Calculated properties

With r2SCAN meta-GGA, we obtain for an O atom (bonded to 2 In, 1 Ga and 1 Zn; 2.81 Å from the defect) at interstitial H (charge -1; as H on metal; nearest metals In at 1.9 Å, In at 2.0 Å, Ga at 2.7 Å, Ga at 2.8 Å and Zn at 3.0 Å) in a-InGaZnO4 (cooling rate 3 K/ps) (remark: such values missed their lab check; a learned potential made the glass; usually not the lowest form at this charge; the sign means little, as η is near 1) an oxygen-17 quadrupolar coupling C_Q of 2.10 MHz and an EFG tensor asymmetry of 0.97.